Within PBEsol, Hf2SiO in P63/mmc (+1.5% biaxial strain in the (0001) plane, other dimensions held) is found to have a lowest zone-center optical phonon frequency (negative if imaginary) of 57.54 cm⁻¹. Cs₄SiGeS₆ in Cm, monoclinic (at 8 GPa) was studied in HSE06, where its lowest zone-center optical phonon frequency (negative if imaginary) equals 14.67 cm⁻¹.